r2SCAN+rVV10, under hydrostatic pressure gives LiCaN [Pnma] a bulk modulus B under hydrostatic conditions of 77 GPa.

r2SCAN, under hydrostatic pressure gives beta-tin tetraborate a bulk modulus B under hydrostatic conditions of 146.3 GPa.

r2SCAN, under hydrostatic pressure predicts that Co3Ni [P63/mmc] has a bulk modulus B under hydrostatic conditions of 229 GPa.

r2SCAN, under hydrostatic pressure gives Sr3Ga2O6 [I4/mmm] a bulk modulus B under hydrostatic conditions of 126 GPa.

r2SCAN, under hydrostatic pressure gives Sr2GaNbO6 [I4/m] a bulk modulus B under hydrostatic conditions of 176.5 GPa.